Computed values

r2SCAN+rVV10 run on CaCd3Se4 (P-43m) finished: maximum directional lattice thermal conductivity at 300 K from the Boltzmann transport equation with r2SCAN = 2.23 W m⁻¹ K⁻¹
r2SCAN+rVV10 run on KSnAs (P63mc) finished: maximum directional lattice thermal conductivity at 300 K from the Boltzmann transport equation with r2SCAN = 4.03 W m⁻¹ K⁻¹
r2SCAN+rVV10 run on NdPdBi (F-43m) finished: maximum directional lattice thermal conductivity at 300 K from the Boltzmann transport equation with r2SCAN = 5.25 W m⁻¹ K⁻¹
r2SCAN+rVV10 run on Mg3MoN4 (Pmn2_1) finished: maximum directional lattice thermal conductivity at 300 K from the Boltzmann transport equation with r2SCAN = 43.67 W m⁻¹ K⁻¹, relative increase in κ_ph at T = 300 K with all elements monoisotopic (r²SCAN including dispersion forces) = 8.0 %
r2SCAN+D4 run on Sb2Te2S (R-3m) finished: maximum directional lattice thermal conductivity at 300 K from the Boltzmann transport equation with r2SCAN = 1.87 W m⁻¹ K⁻¹
r2SCAN+rVV10 run on Ga4SnAs2Se (I-42m) finished: maximum directional lattice thermal conductivity at 300 K from the Boltzmann transport equation with r2SCAN = 13.29 W m⁻¹ K⁻¹
r2SCAN+rVV10 run on ordered Mg0.25Hg0.75S (I-42m), temperature: 300 finished: maximum directional lattice thermal conductivity at 300 K from the Boltzmann transport equation with r2SCAN = 0.46 W m⁻¹ K⁻¹, isotropic average of the lattice thermal conductivity tensor at 300 K without isotopic disorder (phonon Boltzmann equation, r2SCAN meta-GGA) = 0.43 W m⁻¹ K⁻¹, four-phonon contribution to the total scattering rate of heat-carrying phonons at 300 K (BTE, r2SCAN) = 53.6 %, phonon mean-free-path at a normalised accumulated thermal conductivity of 0.5 at 300 K (Peierls–Boltzmann equation, r²SCAN) = 3.0 nm, BTE-calculated LTC along the a axis at 300 K using r2SCAN = 0.46 W m⁻¹ K⁻¹, lattice contribution to the thermal conductivity along b at 300 K (Boltzmann transport, r2SCAN meta-GGA) = 0.46 W m⁻¹ K⁻¹
r2SCAN meta-GGA run on Cu2GaBS4 (I-4) finished: maximum directional lattice thermal conductivity at 300 K from the Boltzmann transport equation with r2SCAN = 7.14 W m⁻¹ K⁻¹, lattice thermal conductivity enhancement on isotopic purification at 300 K (r2SCAN) = 1.15 %
r2SCAN meta-GGA run on Cd4OF6 (P42/nmc) finished: maximum directional lattice thermal conductivity at 300 K from the Boltzmann transport equation with r2SCAN = 3.23 W m⁻¹ K⁻¹
r2SCAN meta-GGA run on ordered Ga0.25Al0.75N (Pm) finished: maximum directional lattice thermal conductivity at 300 K from the Boltzmann transport equation with r2SCAN = 174.52 W m⁻¹ K⁻¹
r2SCAN meta-GGA run on FeTiTe (F-43m) finished: maximum directional lattice thermal conductivity at 300 K from the Boltzmann transport equation with r2SCAN = 24.17 W m⁻¹ K⁻¹
r2SCAN meta-GGA run on Sc3InS6 (R3) finished: maximum directional lattice thermal conductivity at 300 K from the Boltzmann transport equation with r2SCAN = 3.15 W m⁻¹ K⁻¹
r2SCAN+rVV10 run on Cu3NbTe2S2 (Cmm2) finished: maximum directional lattice thermal conductivity at 300 K from the Boltzmann transport equation with r2SCAN = 6.53 W m⁻¹ K⁻¹
r2SCAN meta-GGA run on Ba2Sc2O5 (Pbam) finished: maximum directional lattice thermal conductivity at 300 K from the Boltzmann transport equation with r2SCAN = 4.75 W m⁻¹ K⁻¹
r2SCAN meta-GGA run on Ba3Si2As4 (C2/c) finished: maximum directional lattice thermal conductivity at 300 K from the Boltzmann transport equation with r2SCAN = 1.40 W m⁻¹ K⁻¹
r2SCAN+rVV10 run on CuCd2GaTe4 (I-42m) finished: maximum directional lattice thermal conductivity at 300 K from the Boltzmann transport equation with r2SCAN = 4.53 W m⁻¹ K⁻¹, relative increase in κ_ph at T = 300 K with all elements monoisotopic (r²SCAN including dispersion forces) = 1.3 %
r2SCAN meta-GGA run on MgTi(BO3)2 (R-3) finished: maximum directional lattice thermal conductivity at 300 K from the Boltzmann transport equation with r2SCAN = 14.84 W m⁻¹ K⁻¹
r2SCAN+rVV10 run on Ba2GeP2 (P21/c) finished: maximum directional lattice thermal conductivity at 300 K from the Boltzmann transport equation with r2SCAN = 2.41 W m⁻¹ K⁻¹
r2SCAN meta-GGA run on KSmO2 (R-3m) finished: maximum directional lattice thermal conductivity at 300 K from the Boltzmann transport equation with r2SCAN = 9.30 W m⁻¹ K⁻¹
r2SCAN+rVV10 run on ordered Ge0.5Si0.5S2 (I-4) finished: maximum directional lattice thermal conductivity at 300 K from the Boltzmann transport equation with r2SCAN = 11.41 W m⁻¹ K⁻¹
r2SCAN meta-GGA run on Zn3In2Te6 (R3) finished: maximum directional lattice thermal conductivity at 300 K from the Boltzmann transport equation with r2SCAN = 3.07 W m⁻¹ K⁻¹
r2SCAN meta-GGA run on beta-Li5AlO4 finished: maximum directional lattice thermal conductivity at 300 K from the Boltzmann transport equation with r2SCAN = 10.37 W m⁻¹ K⁻¹
r2SCAN meta-GGA run on ScB3O6 (Ibam), temperature: 300 finished: maximum directional lattice thermal conductivity at 300 K from the Boltzmann transport equation with r2SCAN = 9.85 W m⁻¹ K⁻¹, isotropic average of the lattice thermal conductivity tensor at 300 K without isotopic disorder (phonon Boltzmann equation, r2SCAN meta-GGA) = 7.34 W m⁻¹ K⁻¹, four-phonon contribution to the total scattering rate of heat-carrying phonons at 300 K (BTE, r2SCAN) = 9.2 %, phonon mean-free-path at a normalised accumulated thermal conductivity of 0.5 at 300 K (Peierls–Boltzmann equation, r²SCAN) = 16.7 nm, BTE-calculated LTC along the a axis at 300 K using r2SCAN = 6.24 W m⁻¹ K⁻¹, lattice contribution to the thermal conductivity along b at 300 K (Boltzmann transport, r2SCAN meta-GGA) = 5.49 W m⁻¹ K⁻¹
r2SCAN meta-GGA run on ordered CuAlTe1.5S0.5 (C2) finished: maximum directional lattice thermal conductivity at 300 K from the Boltzmann transport equation with r2SCAN = 7.61 W m⁻¹ K⁻¹
r2SCAN meta-GGA run on GaAl2N3 (Cmc2_1), temperature: 300 finished: maximum directional lattice thermal conductivity at 300 K from the Boltzmann transport equation with r2SCAN = 116.68 W m⁻¹ K⁻¹, isotropic average of the lattice thermal conductivity tensor at 300 K without isotopic disorder (phonon Boltzmann equation, r2SCAN meta-GGA) = 115.36 W m⁻¹ K⁻¹, four-phonon contribution to the total scattering rate of heat-carrying phonons at 300 K (BTE, r2SCAN) = 1.8 %, phonon mean-free-path at a normalised accumulated thermal conductivity of 0.5 at 300 K (Peierls–Boltzmann equation, r²SCAN) = 675.5 nm, BTE-calculated LTC along the a axis at 300 K using r2SCAN = 105.69 W m⁻¹ K⁻¹, lattice contribution to the thermal conductivity along b at 300 K (Boltzmann transport, r2SCAN meta-GGA) = 111.50 W m⁻¹ K⁻¹
r2SCAN+rVV10 run on ordered In0.25Ga0.75Se (P6_3mc) finished: maximum directional lattice thermal conductivity at 300 K from the Boltzmann transport equation with r2SCAN = 16.53 W m⁻¹ K⁻¹
r2SCAN meta-GGA run on Ga2GeSe (I-42d) finished: maximum directional lattice thermal conductivity at 300 K from the Boltzmann transport equation with r2SCAN = 9.96 W m⁻¹ K⁻¹
r2SCAN meta-GGA run on Ba2CaWO6 (I4/m) finished: maximum directional lattice thermal conductivity at 300 K from the Boltzmann transport equation with r2SCAN = 1.42 W m⁻¹ K⁻¹
r2SCAN meta-GGA run on Li3VS4 (P-43m) finished: maximum directional lattice thermal conductivity at 300 K from the Boltzmann transport equation with r2SCAN = 2.59 W m⁻¹ K⁻¹
r2SCAN+rVV10 run on Hg2CdTe2S (Cmc2_1) finished: maximum directional lattice thermal conductivity at 300 K from the Boltzmann transport equation with r2SCAN = 0.50 W m⁻¹ K⁻¹
r2SCAN meta-GGA run on hexagonal Y2O2S (P-3m1) finished: maximum directional lattice thermal conductivity at 300 K from the Boltzmann transport equation with r2SCAN = 17.51 W m⁻¹ K⁻¹
r2SCAN meta-GGA run on Zn5SeS4 (I-4m2) finished: maximum directional lattice thermal conductivity at 300 K from the Boltzmann transport equation with r2SCAN = 19.69 W m⁻¹ K⁻¹